1. hydroxylated (101) face of α-cristobalite SiO<sub>2</sub> with 4.9 OH nm⁻² present as single silanols, band of the Si-O stretch of OH bonded to Hf and Si (mixed with the motion of the slab's own bonds; one mode per cell) at the reacting site after the step Hf-O-H* + HfCl4 → Hf-O-HfCl3* + HCl (earlier: HfCl4 binds at O-H and loses Cl as HCl, then H2O replaces the grafted group's Cl with OH, releasing HCl (three times)), A<sub>cell</sub> = 1.6 nm²: r2SCAN+rVV10 (remark: the product may have lower forms; less sure, as it couples to atoms that were held) assigned motion's contribution to the vibrational band 58 %